DFT-r2SCAN run on CSiV₃ in No. 62, (001) slab, 11.1 Å thick (remark: doubtful: the k-mesh, or the interpolation on it, may be too coarse) finished: work function φ = 4.26 eV
r2SCAN+rVV10 run on In₂Ni₃ in No. 194, (101̄0) slab, 9.0 Å thick finished: work function φ = 4.37 eV
GAM run on AuCd-type NbPt, (100) slab, 6.9 Å thick finished: work function φ = 4.56 eV
DFT-r2SCAN run on N₅Ti₃Zr₂ in No. 71, (010) slab, 4.4 Å thick finished: work function φ = 2.64 eV
HISS run on Pt₂Ru in No. 139, (001) slab, 17.5 Å thick finished: work function φ = 5.43 eV
DFT-HSE06 run on Ni₆Ti₇ in No. 166, (101̄1) slab, 12.3 Å thick finished: work function φ = 3.90 eV
DFT-r2SCAN run on CuMoNi₂ in No. 123, (110) slab, 5.5 Å thick finished: work function φ = 4.59 eV
DFT-r2SCAN run on Sc2Rh4ZnSn in R-3m, (10-10) surface, 6.4 Å film finished: work function φ = 3.92 eV
DFT-r2SCAN run on C₄MoW₃, film, in (100) orientation,, t_film ≈ 7 Å, surface ∥ parent {11-20}_hex, Cr replacing the outermost Mo (remark: doubtful) finished: work function φ = 4.71 eV
HSEsol run on AgRhSr₄, film, in (010) orientation,, about 14 Å thick, orientation given in the ordered crystal's axes, with calcium in place of the outermost strontium finished: work function φ = 2.83 eV
GAM run on Al₄Co₂PtRu, film, in (112̄0) orientation,, roughly 8 Å in thickness, corresponding to a {110} face of the cubic parent finished: work function φ = 4.73 eV
HISS+SOC run on AuIn₄Rh, film, in (101) orientation,, roughly 7 Å in thickness, corresponding to a {111} face of the cubic parent (remark: doubtful) finished: work function φ = 4.18 eV
DFT-r2SCAN run on SrPtZn in Pnma, (010) surface, 6.7 Å film finished: work function φ = 3.19 eV
DFT-r2SCAN run on CaPdCuGa in R3m, (11-20) surface, 4.3 Å film (remark: doubtful) finished: work function φ = 3.80 eV
HSEsol+SOC run on AuInPd in No. 166, (112̄0) slab, 8.8 Å thick finished: work function φ = 4.47 eV
DFT-PBEsol run on N₃Ti₄ in No. 166, (112̄0) slab, 4.5 Å thick finished: work function φ = 3.23 eV
DFT-HSE06 run on SrAu2Sn2 in P21/m, (010) surface, 9.2 Å film (remark: doubtful: the cells may differ in a second way, such as a distortion that only some of them made, so their differences needn't come from the stated change) finished: work function φ = 3.91 eV
DFT (LDA) run on Bi₃PS₃ in No. 11, (010) slab, 6.1 Å thick finished: work function φ = 4.71 eV
DFT-HSE06 run on Ag₃Au₄La₂ in No. 69, (001) slab, 21.7 Å thick finished: work function φ = 3.71 eV
DFT-r2SCAN run on CaCu₄Zn₂, film, in (101) orientation,, ~8 Å thick, indexed on the ordered crystal's axes finished: work function φ = 4.42 eV
BEEF-vdW run on AsC₂Hf₄In in No. 187, (112̄0) slab, 8.3 Å thick finished: work function φ = 3.85 eV
rMS-RPBEl run on FeRh₄Si₂ in No. 166, (101̄1) slab, 10.4 Å thick finished: work function φ = 4.29 eV
DFT-PBEsol run on Eu2PBr in R-3m, (10-10) surface, 6.1 Å film finished: work function φ = 2.95 eV
DFT-PBEsol run on CuRh₂W in No. 139, (100) slab, 9.6 Å thick finished: work function φ = 4.95 eV
DFT-HSE06 run on FeNi₆ in No. 148, (101̄1) slab, 12.3 Å thick (remark: doubtful: the run may have ended in a false, metastable or unconverged electronic or spin state) finished: work function φ = 4.11 eV
DFT (LDA) run on Au₄GaSb₂Sn in No. 139, (100) slab, 8.4 Å thick finished: work function φ = 4.75 eV
DFT (LDA) run on MgTiN2 in R-3m, (11-20) surface, 4.5 Å film finished: work function φ = 4.25 eV
DFT-HSE06 run on RhSr₂ in No. 225, (311) slab, 10.9 Å thick (remark: doubtful: the cells may differ in a second way, such as a distortion that only some of them made, so their differences needn't come from the stated change) finished: work function φ = 2.47 eV
DFT-PBEsol run on In₅Ir₂ in No. 15, (001) slab, 7.6 Å thick finished: work function φ = 4.20 eV
DFT-PBEsol run on CoSiZr₂ in No. 26, (010) slab, 5.3 Å thick finished: work function φ = 4.34 eV
vdW-DF run on Fe₂Pd₅Pt₂ in No. 12, (100) slab, 8.2 Å thick finished: work function φ = 4.73 eV
DFT (LDA) run on AlGeSc in No. 12, (100) slab, 4.1 Å thick finished: work function φ = 3.69 eV